Calculated properties

[phonons alone in r2SCAN, at 300 K] orthorhombic Ba₂NiRhN₂ (Pmmm, #47): electron mean free path λ at 300 K (r2SCAN) = 18.8 nm
[r2SCAN+rVV10] orthorhombic Pb₄TeBr₆ (Imm2, #44): density = 7.07 g cm⁻³, energy relative to the most stable decomposition products = 28 meV atom⁻¹, atomization energy per atom = 3.09 eV atom⁻¹
[DFT-HSE06] monoclinic disodium trititanate (P2₁/m, #11): computed energy gap = 4.81 eV; vs experiment: optical gap = 3.7 eV (pristine, undoped, UV-vis diffuse reflectance)
[r2SCAN+rVV10] Cs2HfSe3 (Cmcm): volume = 36.4 Å³ per atom
[DFT-r2SCAN] rhombohedral TlY(CO₃)₂ (R3̄, #148): volume = 14.7 Å³ per atom
[PBEsol, of the electrons alone, at long wavelengths] TlPaO4 (P-4m2): refractive index (RI) = 2.663, n_max − n_min = 0.001
[r2SCAN+rVV10] tetragonal PbMgAu₂S₄ (I4̄, #82): density = 6.52 g cm⁻³, energy relative to the most stable decomposition products = 287 meV atom⁻¹, atomization energy per atom = 3.45 eV atom⁻¹, N(E_F) = 0.11 per eV per atom
[at 0 K, r2SCAN] Na2BeSnS4 (I-42m): maximum r_ij^S = 3.94 pm/V, highest clamped EO figure of merit n³r = 43.4 pm/V, maximum ratio of clamped n³r to the dielectric constant in the field direction = 3.67 pm/V
[r2SCAN+rVV10 with independent particles and HSE06's gap, at 589 nm] rhombohedral La₄Ge₃S₁₂ (R3c, #161): Δn at 589 nm (for hν < direct E_g) = 0.004, sub-direct-gap refractive index n(589 nm) = 2.67
[DFT-r2SCAN] tetragonal CsIr₂Bi₂ (I4/mmm, #139): formation enthalpy = -0.09 eV atom⁻¹
[the Bethe-Salpeter equation (on r2SCAN's bands)] monoclinic GaBrCl (C2/m, #12): BSE-calculated electron–hole binding energy of the lowest-lying spin-singlet exciton = 0.743 eV, splitting between the lowest singlet and the lowest bright exciton = 0.000 meV, total oscillator strength of the lowest bright exciton = 5.07 per nm³, oscillator strength of the first bright exciton along its strongest polarization direction = 15.2 per nm³, E(S_1) − E(T_1) = 425.3 meV
[DFT-PBEsol] trigonal NaBaAu₂Sb₂ (P3̄m1, #164): density = 8.28 g cm⁻³, N(E_F) = 0.55 per eV per atom